First-principles data

Within HSE06-D3(BJ)//r2SCAN+rVV10, the reaction O-H* + O-Hf(OMe)3* → (O)2Hf(OMe)2* + MeOH (later ligand exchange; following O-H* + Hf(OMe)4 → O-Hf(OMe)3* + MeOH; the grafted Hf is bonded to two O of the surface) on monoclinic HfO<sub>2</sub>(-111) with hydroxyl coverages of 2.3 OH/nm² (terminal) and 2.3 OH/nm² (bridging) (slab model with a 1.31 nm² lateral cell) (remark: r2SCAN+rVV10 missed its lab check on barriers) is found to have an activation barrier of 1.92 eV, a reverse barrier (from the adsorbed products) of 0.01 eV and an overall barrier (largest rise from any state to a later one, desorption included) of 3.51 eV. The reaction Cl* + H* → HCl(g) (recombinative desorption) at neighbouring atoms of two dimers in one row (Si-Cl and Si-H) on Si(001)-2×1 with H background coverage around the reaction site and one Ge surface atom at the nearest like site not bonded to that site (slab model with a 2.36 nm² lateral cell) was studied in HSE06-D3(BJ)//r2SCAN+rVV10 (remark: r2SCAN+rVV10 missed its lab check on barriers; a lower path may exist; the saddle may be that of another motion), where its activation barrier equals 3.11 eV, its reverse barrier (from the adsorbed products) equals 0.04 eV and its overall barrier (largest rise from any state to a later one, desorption included) equals 3.15 eV. The etch step (*Si)SiH2Cl + HCl(g) → *SiH + SiH2Cl2(g) (HCl breaking the last Si-Si back bond) on Si(111), with one H on each top Si atom (1.15 nm² cell) was studied in HSE06-D3(BJ)//r2SCAN+rVV10 with a CCSD(T) cluster correction (remark: r2SCAN+rVV10 missed its lab check on barriers), where its activation barrier (from the adsorbed state) equals 1.77 eV, its transition-state energy (relative to the separated reactants) equals 1.57 eV and its reverse barrier (from the adsorbed products) equals 2.39 eV. The reaction Mg-O + H2O → Mg-OH + H-O of one molecule with one Mg-O bond in amorphous MgAl2O4 (at one 2.14 Å bond picked for a low product, with the attacked Mg bonded to 5 O, and the leaving O to 2 Al and 2 Mg at angles of 106°, 116° and 130° to the bond) was studied in rev-vdW-DF2 on r2SCAN+rVV10 geometries (remark: barely checked against measurements; a learned potential made the glass; other bonds change too; probably about 0.2 eV too low, to judge by coupled cluster on molecules; the search is unsure in glasses with a metal), where its activation barrier (from the molecule's lowest state beside the bond) equals 0.35 eV. Within HSE06-D3(BJ)//r2SCAN+rVV10, the reaction O-SiH(NMe2)2* + H2O → O-SiH(NMe2)(OH)* + HNMe2 (co-reactant's ligand exchange; following O-H* + SiH(NMe2)3 → O-SiH(NMe2)2* + HNMe2; the grafted Si is bonded to one O of the surface) on α-cristobalite SiO<sub>2</sub>(101) with 4.9 Q3 silanols (single Si-OH) per nm² (slab model with a 1.63 nm² lateral cell) (remark: r2SCAN+rVV10 missed its lab check on barriers; a higher saddle may lie on the way) is found to have an activation barrier (from the adsorbed state) of 1.00 eV and a transition-state energy (relative to the separated reactants) of 0.26 eV. Within r2SCAN+rVV10, the reaction N-SiH2(NEt2)* + N → N-SiH2(NEtCHMe)* + NH (hydrogen abstraction by a radical; following N-H* + SiH2(NEt2)2 → N-SiH2(NEt2)* + HNEt2; the grafted Si is bonded to one NH of the surface) on β-Si3N4(0001) with 6.0 NH2 and 6.0 NH per nm² (1.50 nm² cell) (remark: not checked against measurements) is found to have an activation barrier (from the adsorbed state) of 0.38 eV, a transition-state energy (relative to the separated reactants) of 0.36 eV, a reverse barrier (from the adsorbed products) of 0.21 eV and an overall barrier (largest rise from any state to a later one, desorption included) of 0.38 eV. The reaction BuSH → SBu* + H* (by S-H scission; BuSH = butanethiol) on bare Cu(100) slab (1.01 nm² of surface per supercell) was studied in RPBE//r2SCAN+rVV10 (remark: r2SCAN+rVV10 missed its lab check on barriers), where its activation barrier (from the adsorbed state) equals 0.48 eV and its transition-state energy (relative to the separated reactants) equals 0.60 eV. Within r2SCAN+rVV10, the reaction PH2C(CH3)3(g) → PHC(CH3)3* + H* (dissociative adsorption; PHC(CH3)3 goes to the Ga atom and H to the As atom) at a threefold atom at the trench's edge and the dimer atom that it bears (bare Ga and bare As) on clean GaAs(001)-(2×4)β2 (slab model with a 2.55 nm² lateral cell) (remark: this method missed its lab check on barriers) is found to have an activation barrier (from the adsorbed state) of 1.32 eV, a transition-state energy (relative to the separated reactants) of -0.05 eV and a reverse barrier of 0.64 eV. The reaction N-H* + Hf(NEtMe)4 → N-Hf(NEtMe)3* + HNEtMe (first ligand exchange) on AlN(10-10), with one NH2 on each top Al and one H on each top N (0.93 nm² cell) was studied in HSE06-D3(BJ)//r2SCAN+rVV10 (remark: r2SCAN+rVV10 missed its lab check on barriers; crowded by its periodic images), where its activation barrier (from the adsorbed state) equals 0.80 eV, its transition-state energy (relative to the separated reactants) equals -0.52 eV, its reverse barrier (from the adsorbed products) equals 0.41 eV and its overall barrier (largest rise from any state to a later one, desorption included) equals 0.80 eV. The reaction Mo(PhEt)2 → C16H19Mo* + H* (by C-H scission, on the surface's metal atoms; Mo(PhEt)2 = bis(ethylbenzene)molybdenum) at a full inhibitor layer of aniline (bound by aniline → C6H6N* + ½ H2; 4.5 per nm²), less one molecule per cell, on bare TiN(100) (1.78 nm² cell) was studied in r2SCAN+rVV10 (remark: not checked against measurements; other bonds change too), where its activation barrier (from the adsorbed state) equals 1.74 eV. Within ωB97M-V//r2SCAN+rVV10, the ligand transfer O* + NbCl5 → O-NbCl4* + Cl*, which hands Cl to a top In atom (originally bonded to 5 O) on clean (111) surface of bixbyite In<sub>2</sub>O<sub>3</sub> (periodic surface cell, 1.78 nm² in area) (remark: not checked against measurements; a higher saddle may lie on the way) is found to have an activation barrier (from the adsorbed state) of 1.02 eV and a transition-state energy (relative to the separated reactants) of -2.06 eV. Within rev-vdW-DF2 on r2SCAN+rVV10 geometries, the reaction Ta-O + NH3 → Ta-NH2 + H-O of one molecule with one Ta-O bond in amorphous Ta2O5 (at one 2.04 Å bond picked for a low transition state, with the attacked Ta bonded to 6 O, and the leaving O to 2 Ta at an angle of 159° to the bond) (remark: barely checked against measurements; a learned potential made the glass; other bonds change too; probably about 0.2 eV too low, to judge by coupled cluster on molecules; the search is unsure in glasses with a metal; the attacked bond doesn't fully break; a higher saddle may lie on the way) is found to have an activation barrier (from the molecule's lowest state beside the bond) of 0.68 eV. Within rev-vdW-DF2//r2SCAN+rVV10, the reaction H* + H* → H2(g) (recombinative desorption) at neighbouring atoms of two dimers in one row (Ge-H and Ge-H) on otherwise clean 2×1-reconstructed Ge(001) under an in-plane strain of +1.5% (slab model with a 2.64 nm² lateral cell) (remark: r2SCAN+rVV10 missed its lab check on barriers) is found to have an activation barrier of 1.30 eV and a reverse barrier (from the adsorbed products) of 0.71 eV. The reaction MoOCl4 → MoOCl3* + Cl* at a full inhibitor layer of acetic acid (bound by AcOH → C2H3O2* + ½ H2; 7.4 per nm²), less one molecule per cell, on bare W(110) (1.48 nm² cell) was studied in r2SCAN+rVV10 (remark: not checked against measurements; the adsorbed precursor is ionized, so this holds only at about one per cell; the inhibitors move aside, over an unknown barrier; the top may be a constrained point on the way into the layer), where its activation barrier (from the adsorbed state) equals 1.44 eV. Within HSE06-D3(BJ)//r2SCAN+rVV10, the reaction Hf(NEtMe)4 → Hf(NEtMe)3* + NEtMe* (dissociative adsorption) on bare monoclinic ZrO2(-111) (1.33 nm² cell) (remark: r2SCAN+rVV10 missed its lab check on barriers; a lower path may exist; a more strongly bound state lies off this path; crowded by its periodic images) is found to have an activation barrier (from the adsorbed state) of 0.85 eV and an overall barrier (largest rise from any state to a later one) of 0.85 eV. The ligand transfer O* + MoF6 → O-MoF5* + F*, which hands F to a top Al atom (originally bonded to 3 O) on bare (0001) face of alpha-phase Al<sub>2</sub>O<sub>3</sub> (periodic surface cell, 1.37 nm² in area) was studied in ωB97M-V//r2SCAN+rVV10 (remark: not checked against measurements), where its activation barrier (from the adsorbed state) equals 0.02 eV, its transition-state energy (relative to the separated reactants) equals -2.27 eV and its overall barrier (largest rise from any state to a later one) equals 0.02 eV. Within RPBE//r2SCAN+rVV10, the etch step *Ga + *NH2 + HF(g) → *Ga-F + NH3(g) (HF turning NH2 into NH3; once the site has reacted with 2 HF) on clean (10-10) facet of GaN (simulation box with 0.99 nm² in-plane area) (remark: not checked against measurements) is found to have an activation barrier (from the adsorbed state) of 1.61 eV, a transition-state energy (relative to the separated reactants) of 1.14 eV and a reverse barrier (from the adsorbed products) of 1.04 eV. Within optB88-vdW//r2SCAN+rVV10, the reaction O-H* + SiMe3(NMe2) → O-SiMe3* + HNMe2 (SiMe3(NMe2) = (dimethylamino)trimethylsilane) on hydroxylated rutile SnO2(110), with 4.7 terminal OH and 4.7 bridging OH per nm² (1.29 nm² of surface per supercell) (remark: r2SCAN+rVV10 missed its lab check on barriers; a lower path may exist; a lower, reacted state exists; sensitive to the slab's thickness) is found to have an activation barrier (from the adsorbed state) of 0.72 eV. The reaction AsH3(g) → AsH2* + H* (dissociative adsorption; AsH2 goes to the Ga atom and H to the Ge atom) at the two atoms of one dimer (bare Ge and bare Ga) on clean germanium (001) surface with a 2×1 reconstruction (slab model with a 2.56 nm² lateral cell) was studied in RPBE//r2SCAN+rVV10 (remark: r2SCAN+rVV10 missed its lab check on barriers; a higher saddle may lie on the way; the adsorbed state is at another site), where its activation barrier (from the adsorbed state) equals 0.57 eV. The etch step CH3Cl(g) → CH3 (on 1 Pt) + Cl (on 3 Pt) (CH3Cl breaking its C-Cl bond) on Pt (111) surface, no adsorbates (periodic surface cell, 1.07 nm² in area) was studied in rev-vdW-DF2//r2SCAN+rVV10 (remark: not checked against measurements; its electronic state is in doubt), where its activation barrier (from the adsorbed state) equals 1.24 eV, its transition-state energy (relative to the separated reactants) equals 0.76 eV, its reverse barrier equals 1.92 eV and its overall barrier (largest rise from any state to a later one) equals 1.24 eV. Within rev-vdW-DF2//r2SCAN+rVV10, the reaction Ru(tmm)(CO)3 → Ru(tmm)(CO)2* + CO* (Ru(tmm)(CO)3 = tricarbonyl(trimethylenemethane)ruthenium) on Ru(0001) surface covered by a quarter monolayer of oxygen on hcp sites in a (2×2) pattern (1.01 nm² of surface per supercell) (remark: r2SCAN+rVV10 missed its lab check on barriers) is found to have an activation barrier (from the adsorbed state) of 0.42 eV and a transition-state energy (relative to the separated reactants) of -2.37 eV. Within rev-vdW-DF2//r2SCAN+rVV10, the reaction C6H6N* + H2 → aniline + H* at a full inhibitor layer of aniline (bound by aniline → C6H6N* + ½ H2; 2.6 per nm²) on bare Mo(110) slab (1.54 nm² of surface per supercell) (remark: r2SCAN+rVV10 missed its lab check on layers' densities and losses; a higher saddle may lie on the way) is found to have an activation barrier (from the adsorbed state) of 1.21 eV and a transition-state energy (relative to the separated reactants) of 1.14 eV. The reaction N-H* + BCl3 → N-BCl2* + HCl on a-Si<sub>2</sub>N<sub>2</sub>O surface with 1.7 NH<sub>2</sub> nm⁻², 3.4 OH nm⁻² and 3.4 NH nm⁻² (1.18 nm² of surface per supercell) was studied in rev-vdW-DF2//r2SCAN+rVV10 (remark: r2SCAN+rVV10 missed its lab check on barriers; includes a surface proton's move; its edge-sharing tetrahedra may be unusually reactive; one patch of a glass that a learned potential made; the slab has a lower form), where its activation barrier (from the adsorbed state) equals 0.72 eV. Within HSE06-D3(BJ)//r2SCAN+rVV10, the reaction O-MoO2Cl* + H2O → O-MoO2(OH)* + HCl (co-reactant's ligand exchange; following O-H* + MoO2Cl2 → O-MoO2Cl* + HCl; the grafted Mo is bonded to one O and one OH of the surface) on OH-covered a-InGaZnO<sub>4</sub> with 6.9 OH nm⁻² (slab model with a 1.16 nm² lateral cell) (remark: r2SCAN+rVV10 missed its lab check on barriers; a higher saddle may lie on the way; no saddle was found; one patch of a glass that a learned potential made; the barrier may be largely the molecule's release from another site) is found to have an activation barrier (from the adsorbed state) of 1.53 eV.